At the PBEsol on r2SCAN+rVV10 geometries level, a free-standing (111) film of 6 cation layers cut from monoclinic (P21/c) HfO2 (bare, doped with 2 La for Hf and 1 O vacancy per 49 Å² cell, dopants in the second cation layer) (remark: the same calculation in r2SCAN+rVV10 missed its lab check) shows a segregation energy, E(La at site) − E(La at slab centre) of -0.677 eV per La.